Computed values

* Pt7Co (Fm-3m): optB86b-vdW volume 14.9 Å³ per atom
* CdZn2CuLa3Si2 (Amm2): r2SCAN meta-GGA density 6.437 g/cm³, mean distance to the nearest neighbour 2.836 Å, lattice constant a 4.498 Å, lattice constant b 12.40 Å, lattice constant c 7.213 Å, mean distance from the La site to its 15 nearest neighbours 3.395 Å
* Ti5Co6Ta (Cmmm): DFT (PBEsol) lowest optical phonon at the zone centre (negative if imaginary) 98.21 cm⁻¹
* NiBaTe2O8 (R-3): MS0 hole mass (harmonic mean over directions) 1.855 m_e, largest spin moment on one atom 1.690 μB
* AlAu7 (Fm-3m): PET-OMat-S (machine-learned potential) shear modulus (Hill average) 14.59 GPa, Young's modulus (Hill average) 42.28 GPa, elastic constant C11 145.4 GPa, elastic constant C12 133.3 GPa, elastic constant C44 25.96 GPa, Poisson's ratio (Hill average) 0.449
* Ni2Pt2Pd3Fe3 (Pm), +5.4% shear strain between [100] and [010]: DFT (PBEsol) magnetic moment 1.17 μB per atom
* CoCrCaC2 (I-4m2), spins 120° spiral: r2SCAN meta-GGA density of states within about 0.4 eV of the Fermi level 0.442 states/eV per atom
* Ru2SrGeAs (Cm): rSCAN (remark: doubtful: it includes the strain energy of another functional's geometry) energy relative to the I4mm order 3.684 meV/atom
* Li2Sn3SiTe6 (C2/m): r2SCAN meta-GGA volume 27.7 Å³ per atom
* Sn3Pb2HgTe5Se (Cm): PET-MAD-S 1.6 (machine-learned potential) formation energy -0.35 eV per atom
* GaNbO4 (C2/m), +4.5% biaxial strain in the (001) plane, other dimensions held: DFT (PBEsol) (remark: doubtful) electron effective mass 1.33 electron masses
* SnCuAu2 (Fm-3m): AM05 calculated band gap 0.00 eV
* Na2H2Te (C2/c): DFT (PBEsol) lowest optical phonon at the zone centre (negative if imaginary) 43.78 cm⁻¹, mean electronic relative permittivity 4.491, long-wavelength refractive index (mean over directions) 2.119
* Cu2HgSiSSe3 (Cm): LMBJ electron effective mass 0.16 electron masses
* Zn4SnTe5 (R-3m): TASK density of states within about 0.2 eV of the Fermi level 0.093 states/eV per atom
* Ag4Zn2TiGeTe8 (C2): AM05 (remark: doubtful: it includes the strain energy of another functional's geometry) formation energy -0.11 eV per atom
* Hf3Ru4N7 (C2/m): r2SCAN meta-GGA volume 10.6 Å³ per atom
* CaSrCsO6Br (R3): HSE06 hybrid DFT electron effective mass 0.78 electron masses
* AlB2-type MnB2, +2.25% shear strain between [1-100] and [0001]: HISS density of states within about 0.4 eV of the Fermi level 0.066 states/eV per atom
* TiCr2HfN2 (Pm): SevenNet-l3i5 (machine-learned potential) (remark: without LO-TO splitting) highest zone-center phonon 517 cm⁻¹
* Ge4SSe3 (Cmmm): SOGGA formation energy -0.25 eV per atom
* Pt2SnHfS8 (P2/m): HSE06 hybrid DFT calculated smallest direct gap 1.409 eV
* Y3MnAl3Pb2 (P-62m): optPBE-vdW magnetic moment 0.16 μB per atom
* zinc-blende CdSe (F-43m): DFT (PBEsol) density 5.626 g/cm³, mean distance to the nearest neighbour 2.637 Å, lattice constant a 6.091 Å, mean distance from the Cd site to its 4 nearest neighbours 2.637 Å; vs experiment: density = 5.674 g/cm³ (sphalerite), a = 6.077 Å (zinc blende, perpendicular to surface, X-ray diffraction)